the tin germanide SnGe11 [C222, #21] (-1.5% biaxial strain in the (010) plane) was studied in PET-OMat-S (machine-learned potential), where its energy difference ΔE with respect to the unstrained lattice equals 3.532 meV per atom and its mean in-plane stress (negative in compression) equals -1.534 GPa. the nickel oxide Ni3O4 [Cmmm, #65] (+3% biaxial strain in the (001) plane, other dimensions held) was studied in PET-OMAD-S (machine-learned potential), where its energy difference ΔE with respect to the unstrained lattice equals 17.61 meV per atom and its mean in-plane stress (negative in compression) equals 9.421 GPa. BiAs2Te3 [P-3m1, #164] (+3.6% shear strain between [1-100] and [0001]) was studied in r2SCAN+D3(BJ), where its energy difference ΔE with respect to the unstrained lattice equals 3.818 meV per atom and its stress in shear equals 1.166 GPa. Within GFN1-xTB (tight binding), BAl6P2As5 [Imm2] (+0.5% biaxial strain in the (001) plane) is found to have an energy difference ΔE with respect to the unstrained lattice of 0.318 meV per atom and a mean in-plane stress (negative in compression) of 0.512 GPa.